[derived from HSE06 and from an estimate of the branch point (r²SCAN)] Mg3Sn2O7 (magnesium tin oxide) [Cmc21, No. 36]: shifted branch point energy E_BP above the conduction band edge = -0.129 eV